First-principles data

At the DFT-r2SCAN level, Ca₂BiF₂ (No. 139) shows an interband ε_2 at 0.5 eV of 0.84, an interband ε_2 at 0.75 eV of 0.22, an interband ε_2 at 1 eV of 0.09, an interband ε_2 at 1.25 eV of 0.04, an interband ε_2 at 1.5 eV of 0.02 and an interband ε_2 at 2 eV of 0.01. At the DFT-r2SCAN level, BaYIn (No. 129) shows an interband ε_2 at 3 eV of 9.0 and an interband ε_2 at 5 eV of 5.1. According to DFT-r2SCAN, DyAgSi (P-62m) has an interband ε_2 at 3 eV of 20 and an interband ε_2 at 5 eV of 7.7. At the DFT-r2SCAN level, tetragonal WSi₂ shows an interband ε_2 at 3 eV of 25 and an interband ε_2 at 5 eV of 24. At the DFT-r2SCAN level, SrPdIn₂Si (No. 107) shows an interband ε_2 at 3 eV of 13 and an interband ε_2 at 5 eV of 5.5. At the DFT-r2SCAN level, Y₂CuAu₃ (No. 99) shows an interband ε_2 at 3 eV of 13 and an interband ε_2 at 5 eV of 7.9. According to DFT-r2SCAN, Ca₂Pt₉Ga₆ (No. 191) has an interband ε_2 at 3 eV of 7.1 and an interband ε_2 at 5 eV of 4.8. At the DFT-r2SCAN level, Pd₆PtCu (No. 123) shows an interband ε_2 at 3 eV of 9.9 and an interband ε_2 at 5 eV of 5.0. At the DFT-r2SCAN level, Mg₄NiRh₃ (No. 166) shows an interband ε_2 at 0.5 eV of 30, an interband ε_2 at 0.75 eV of 20, an interband ε_2 at 1 eV of 13, an interband ε_2 at 1.25 eV of 13, an interband ε_2 at 1.5 eV of 19 and an interband ε_2 at 2 eV of 15. At the DFT-r2SCAN level, AgAu10Ga2 (Fmmm) shows an interband ε_2 at 0.5 eV of 91, an interband ε_2 at 0.75 eV of 69, an interband ε_2 at 1 eV of 39, an interband ε_2 at 1.25 eV of 23, an interband ε_2 at 1.5 eV of 20 and an interband ε_2 at 2 eV of 12. According to DFT-r2SCAN, Sc₂IrPd (No. 123) has an interband ε_2 at 0.5 eV of 65, an interband ε_2 at 0.75 eV of 33, an interband ε_2 at 1 eV of 25, an interband ε_2 at 1.25 eV of 22, an interband ε_2 at 1.5 eV of 14 and an interband ε_2 at 2 eV of 12. According to DFT-r2SCAN, CaHgSn (P63mc) has an interband ε_2 at 0.5 eV of 3.3, an interband ε_2 at 0.75 eV of 10, an interband ε_2 at 1 eV of 19, an interband ε_2 at 1.25 eV of 21, an interband ε_2 at 1.5 eV of 22 and an interband ε_2 at 2 eV of 41. According to DFT-r2SCAN, MgHf₅Pd₆ (No. 71) has an interband ε_2 at 0.5 eV of 107, an interband ε_2 at 0.75 eV of 54, an interband ε_2 at 1 eV of 33, an interband ε_2 at 1.25 eV of 20, an interband ε_2 at 1.5 eV of 14 and an interband ε_2 at 2 eV of 8.6. At the DFT-r2SCAN level, Y₂AuGa₃ (No. 156) shows an interband ε_2 at 0.5 eV of 10, an interband ε_2 at 0.75 eV of 15, an interband ε_2 at 1 eV of 22, an interband ε_2 at 1.25 eV of 35, an interband ε_2 at 1.5 eV of 29 and an interband ε_2 at 2 eV of 33. According to DFT-r2SCAN, CaHgSi (No. 63) has an interband ε_2 at 0.5 eV of 16, an interband ε_2 at 0.75 eV of 16, an interband ε_2 at 1 eV of 13, an interband ε_2 at 1.25 eV of 13, an interband ε_2 at 1.5 eV of 13 and an interband ε_2 at 2 eV of 16. At the r2SCAN+rVV10 level, Ni₂SbSe₃ (No. 166) shows an interband ε_2 at 0.5 eV of 79, an interband ε_2 at 0.75 eV of 54, an interband ε_2 at 1 eV of 33, an interband ε_2 at 1.25 eV of 31, an interband ε_2 at 1.5 eV of 27 and an interband ε_2 at 2 eV of 17. At the DFT-r2SCAN level, Zr₂NbC₂ (No. 12) shows an interband ε_2 at 3 eV of 13 and an interband ε_2 at 5 eV of 10. According to DFT-r2SCAN, Pd4PtSb2 (P4/mmm) has an interband ε_2 at 0.5 eV of 52, an interband ε_2 at 0.75 eV of 26, an interband ε_2 at 1 eV of 20, an interband ε_2 at 1.25 eV of 21, an interband ε_2 at 1.5 eV of 22 and an interband ε_2 at 2 eV of 23. At the DFT-r2SCAN level, YTiIr (No. 129) shows an interband ε_2 at 0.5 eV of 49, an interband ε_2 at 0.75 eV of 17, an interband ε_2 at 1 eV of 14, an interband ε_2 at 1.25 eV of 16, an interband ε_2 at 1.5 eV of 23 and an interband ε_2 at 2 eV of 14. According to DFT-r2SCAN, CaPd3Sb2 (C2/m) has an interband ε_2 at 3 eV of 11 and an interband ε_2 at 5 eV of 6.6. According to DFT-r2SCAN, ScVZn4 (F-43m) has an interband ε_2 at 0.5 eV of 25, an interband ε_2 at 0.75 eV of 11, an interband ε_2 at 1 eV of 13, an interband ε_2 at 1.25 eV of 19, an interband ε_2 at 1.5 eV of 15 and an interband ε_2 at 2 eV of 27. According to r2SCAN+U+rVV10, NiCrCl6 (P-31m) has an interband ε_2 at 3 eV of 1.3 and an interband ε_2 at 5 eV of 5.3. At the DFT-r2SCAN level, Sc₂MgAl (No. 123) shows an interband ε_2 at 0.5 eV of 51, an interband ε_2 at 0.75 eV of 55, an interband ε_2 at 1 eV of 38, an interband ε_2 at 1.25 eV of 29, an interband ε_2 at 1.5 eV of 26 and an interband ε_2 at 2 eV of 13. At the DFT-r2SCAN level, Ru2MnGe (Fm-3m) shows an interband ε_2 at 0.5 eV of 25, an interband ε_2 at 0.75 eV of 20, an interband ε_2 at 1 eV of 19, an interband ε_2 at 1.25 eV of 20, an interband ε_2 at 1.5 eV of 21 and an interband ε_2 at 2 eV of 25.